La8Bi3AsTe4 (space group R-3m)
functional: r²SCAN+rVV10
resistivity times mean free path along worst axis: 27.7 ×10⁻¹⁶ Ω m²